DFT results

L12 Au₃Cu, (111) surface, 9.2 Å film by RPBE (remark: doubtful: it includes the strain energy of another functional's geometry) -> surface energy 0.46 J/m²
magnesium zinc oxide MgZnO₂ (P3m1, trigonal), (11-20) surface, 4.9 Å film by PBE+D3(BJ) (remark: doubtful: it includes the strain energy of another functional's geometry) -> surface energy 1.41 J/m²
monoclinic InGaO3 (C2/m), (100) surface, 19.4 Å film by HSE06@PBE (remark: doubtful: differences from other cells or methods may come from unequal k-meshes, smearings or other settings) -> calculated smallest direct gap 3.133 eV; vs measured: bulk InGaO3 (β-Ga2O3 type, C2/m): band gap = 3.3 eV (approximate)
BrCY (C2/m, monoclinic), ultrathin sheet, 1 layer by PBE+D3(BJ) -> formation energy -1.23 eV per atom
akimotoite (magnesium metasilicate), (11-20) surface, 7.1 Å film by r²SCAN -> ionization energy 6.94 eV
SSeSr₂ (P4/mmm, tetragonal), substitutional phosphorus on the selenium site (P_Se), 1 in 8 by GGA-PBE -> substitution energy 3.12 eV
As₃Ga₂In₃P₂ (R3m, rhombohedral) by GGA-PBE -> lattice constant a 4.186 Å, lattice constant c 51.44 Å, density 4.918 g/cm³, mean distance to the nearest neighbour 2.518 Å, shortest distance between two atoms 2.387 Å
C2/c clinoferrosilite (ferrous metasilicate), (001) surface, 5.0 Å film by r²SCAN+rVV10 (remark: doubtful: it includes the strain energy of another functional's geometry) -> surface energy 1.21 J/m²
cesium potassium tin chloride CsKSnCl₆ (F-43m, cubic), (110) surface, 11.2 Å film by GGA-PBE -> ionization energy 7.24 eV
Mg4Al3In (R-3m) by PET-MAD-S 1.6 (machine-learned potential) -> shear modulus (Hill average) 27.87 GPa, Young's modulus (Hill average) 70.82 GPa, elastic constant C11 81.61 GPa, elastic constant C12 33.20 GPa, elastic constant C13 33.21 GPa, elastic constant C33 103.4 GPa
B19 IrMo, (100) surface, 11.1 Å film by GGA-PBE -> density of states within about 0.2 eV of the Fermi level 0.884 states/eV per atom
lithium tantalum niobium nitride Li₂TaNbN₄ (C2/m, monoclinic) by LDA (remark: doubtful) -> mean electronic relative permittivity 11.06, long-wavelength refractive index (mean over directions) 3.326
β-tin nitride (P6₃/m, hexagonal), (0001) surface, 8.6 Å film by GGA-PBE (remark: doubtful: the gap is so narrow that the bands may be crossed or inverted) -> calculated band gap 0.02 eV; vs measured: bulk Sn3N4 (γ, spinel, Fd-3m): band gap = 1.55 eV
indium gallium selenide InGaSe₂ (P-3m1, trigonal), ultrathin sheet, 4 layers by LDA -> ionization energy 5.49 eV
TiGeSi, (010) film, about 8 Å thick (on the ordered crystal's own axes), with Sn for the outermost Ge by PW91 -> density of states within about 0.2 eV of the Fermi level 0.645 states/eV per atom
GeSeSn₂Te₂ (P3m1, trigonal), (11-20) surface, 8.7 Å film by HSE06@PBE -> ionization energy 4.95 eV
CdHgSe2 (Pmn21) by GGA-PBE -> lattice constant a 4.405 Å, lattice constant b 7.621 Å, lattice constant c 7.207 Å, density 6.464 g/cm³, mean distance to the nearest neighbour 2.692 Å, shortest distance between two atoms 2.687 Å
h-tungsten trioxide (P6/mmm, hexagonal) by GGA-PBE -> calculated band gap 0.66 eV; vs measured: WO3 (hexagonal, P6/mmm): optical gap = 3.17 eV (nanostructure, hydrothermal nanosheet film grown with 20% ethanol, UV-Vis Tauc plot)
Ge₃Si (P-4m2, tetragonal) by GFN1-xTB (tight binding) -> highest zone-centre vibration of the computed cell 317.9 cm⁻¹, energy of mixing from Ge and Si in the Fd-3m structure -35.04 meV/atom
intermetallic NiFe (C2/m, monoclinic), (100) surface, 16.5 Å film by r²SCAN -> magnetic moment 1.80 μB per atom
tin silicide SnSi₃ (P-3m1, trigonal), neutral silicon-on-tin antisite (Si_Sn), 32-atom cell, Sn-rich by PET-OMAD-S (machine-learned potential) -> formation energy -0.54 eV
luzonite-type AlAs₄Ga₃ by GGA-PBEsol -> volume 22.7 Å³ per atom
calcium copper phosphide CaCuP (P6₃/mmc, hexagonal), substitutional sulfur on the phosphorus site (S_P), 1 in 8 by r²SCAN -> lattice constant a 3.992 Å, lattice constant c 8.009 Å, mean distance from the doped site to its 3 nearest neighbours 2.385 Å, change in volume per atom 0.229 %
magnesium zinc sulfide MgZn₄S₅ (Imm2, orthorhombic), (100) surface, 3.8 Å film by r²SCAN -> surface energy 0.46 J/m²